Computed values

[r2SCAN+U] Mg2AlCr2F15 (P1) (remark: the crystal is unstable): energy required to liberate one F2 molecule = 1.62 eV per molecule
[r2SCAN] Al3Sn2F17 (#8) (remark: the crystal is unstable): energy required to liberate one F2 molecule = 4.36 eV per molecule
[r2SCAN] BeMnF6 (#44) (remark: the crystal is unstable): energy required to liberate one F2 molecule = 2.72 eV per molecule
[r2SCAN] AgAlF5 (#15): energy required to liberate one F2 molecule = 3.13 eV per molecule, weight fraction released as F2 in the first step = 8.3 %
[r2SCAN] HfSnF8 (#65) (remark: the crystal is unstable): energy required to liberate one F2 molecule = 4.09 eV per molecule
[r2SCAN+U] LiMnF4 (#12) (remark: the crystal is unstable): energy required to liberate one F2 molecule = 4.75 eV per molecule